1. pristine Mo(110), FC6H4NH2 adsorbed, supercell area of 1.12 nm²: r2SCAN+rVV10 shortest carbon–molybdenum distance, from the molecule to the surface 2.16 Å, shortest nitrogen–molybdenum distance, from the molecule to the surface 2.30 Å, increase in d(C-C) over its gas-phase value for the adsorbed molecule's most stretched C-C bond 6 %, Q_Bader(adsorbate) -1.14 e